Calculated properties

Within rev-vdW-DF2, the surface reaction CH3CH(CH3)N_ads → CH3C(CH3)N_ads + H_ads on NiSi(010) terminated by both Ni and Si atoms (axis convention b < a < c) is found to have a C–H distance in the transition state, breaking bond of 1.61 Å, an imaginary frequency of the transition state (magnitude, rigid slab) of 769 1/cm, a net Bader charge of the adsorbate at the transition state of -1.49 e and a ZPE correction to E_a,fwd of -0.20 eV.
the reaction CH3CH(CH3)OH* → CH3CH(CH2)OH* + H* on Rh(111) precovered with 2.5 Me-amd per nm² (1.57 nm² cell, Me-amd: N,N'-dimethylacetamidinate) was studied in rev-vdW-DF2, where its C–H distance in the transition state, breaking bond equals 1.56 Å, its imaginary frequency of the transition state (magnitude, rigid slab) equals 783 1/cm, its net Bader charge of the adsorbate at the transition state equals -0.14 e and its ZPE correction to E_a,fwd equals -0.18 eV.
the surface reaction Mo((CH3)3CN)2(N(CH3)2)2* -> Mo(CH3C(CH2)(CH3)N)((CH3)3CN)(N(CH3)2)2* + H* on NH/Mo(321) at 9.0 NH per nm² (surface cell area 1.67 nm²) was studied in rev-vdW-DF2 (remark: the barrier may be far too high, as the path may not begin at the reactant's lowest pose; the search may have missed a lower arrangement of the layer), where its C–H distance in the transition state, breaking bond equals 1.54 Å, its imaginary frequency of the transition state (magnitude, rigid slab) equals 1114 1/cm, its net Bader charge of the adsorbate at the transition state equals -0.39 e and its ZPE correction to E_a,fwd equals -0.27 eV.
adsorbed (CH3)2NNH2 → adsorbed CH3N(CH2)NH2 + adsorbed H on Ir(111) bearing 2.5 Me-amd ligands per nm² (1.61 nm² cell, Me-amd: N,N'-dimethylacetamidinate) was studied in rev-vdW-DF2, where its C–H distance in the transition state, breaking bond equals 1.53 Å, its imaginary frequency of the transition state (magnitude, rigid slab) equals 725 1/cm, its net Bader charge of the adsorbate at the transition state equals 0.24 e and its ZPE correction to E_a,fwd equals -0.13 eV.
Within rev-vdW-DF2, HCOOH* → COOH* + H* on Ru(0001) already carrying 5.9 × 10¹⁴ Cl adatoms/cm² (surface cell area 1.02 nm²) is found to have a C–H distance in the transition state, breaking bond of 1.19 Å, an imaginary frequency of the transition state (magnitude, rigid slab) of 93 1/cm, a net Bader charge of the adsorbate at the transition state of -0.08 e and a ZPE correction to E_a,fwd of -0.06 eV.
the reaction RuCp2* → Ru(cyclo[CCHCHCHCH])(Cp)* + H* on Al-terminated RuAl(100) precovered with 16.1 H per nm² (surface cell area 1.61 nm²) was studied in rev-vdW-DF2 (remark: the barrier may be too high, as the path starts above the reactants' lowest state; the barrier may be too low, as DFT didn't follow the whole path), where its C–H distance in the transition state, breaking bond equals 1.71 Å, its imaginary frequency of the transition state (magnitude, rigid slab) equals 316 1/cm, its net Bader charge of the adsorbate at the transition state equals 0.00 e and its ZPE correction to E_a,fwd equals -0.12 eV.
Within rev-vdW-DF2, the reaction CH3CCHC* → CH2CCHC* + H* on Al-terminated Ni2Al3(10-11) is found to have a C–H distance in the transition state, breaking bond of 1.70 Å, an imaginary frequency of the transition state (magnitude, rigid slab) of 798 1/cm, a net Bader charge of the adsorbate at the transition state of -3.20 e and a ZPE correction to E_a,fwd of -0.17 eV.